Simulation summary

compound; system; method; remark; depth of the (+1/-1) level below the conduction band edge with each charge state at its most stable site and only the hydride counted at -1 [eV]; E_C − ε(+1/-1) with each charge state at its lowest-energy site [eV]
interstitial hydrogen in amorphous InGaZnO4; independent structural model 1 with 168 atoms; r²SCAN; "a learned potential made the glass; not checked against measurements; the RPA puts such levels lower in energy"; -0.94; -0.64